Computed values

Crystal	Symmetry	Case	Theory	net spin magnetization summed over all Al sites [electrons]	net spin magnetization summed over all Cu sites [electrons]	net spin magnetization summed over all O sites [electrons]
alpha-aluminum(III) oxide	R-3c	Cu incorporated on the Al sublattice, q = +1, S = 1/2, approximately C1 symmetry	r²SCAN on HSE06 geometries	0.00	0.48	0.52